Compound	Symmetry	Case	Theory	Bulk elastic modulus [GPa]	lab value
Ga₃PAs₂	P3m1, no. 156	-	GFN1-xTB (tight binding)	61	-
Sn	Pm-3m	-	DFT-PBEsol	55	Sn (I41/amd): bulk modulus 52 GPa (commercial purity)
TaNbSb2	Imm2	-	DFT-PBE	131	-
LiBiHf₂O₆	Fm3̄m, no. 225	-	DFT (LDA)	191	-
LiCa₂In	Fm3̄m, no. 225	-	DFT-r2SCAN	30	-
NbPt₃	Pm3̄m, no. 221	-	DFT (LDA)	295	-
CdZn₅STe₅	P3m1, no. 156	-	PET-MAD-S 1.6 (machine-learned potential)	48	-
zinc-blende CdO	-	-	PET-OMat-S+D3(BJ) (machine-learned potential)	97	CdO (monteponite, Fm-3m): bulk modulus 148 GPa (298 K, isothermal, K' fixed at 4)
In₅AlN₄P₂	Cm, no. 8	-	DFT-PBE	94	-
BaPb₂Sb₂	Cmc2₁, no. 36	-	PET-OMat-S (machine-learned potential)	27	-
Nb₄WCN₄	R3m, no. 160	-	PET-OMat-S (machine-learned potential)	293	-
cubic BaZrO3	Pm-3m	started as R3m	rigid-ion Morse (force field)	180	-